Calculated properties

crystal	symmetry	method	computed band gap [eV]	experimental value
hexagonal yttrium oxide	P3̄m1, trigonal	GGA-PBEsol	4.13	Y2O3 (Ia-3): band gap = 5.6 eV (approximate)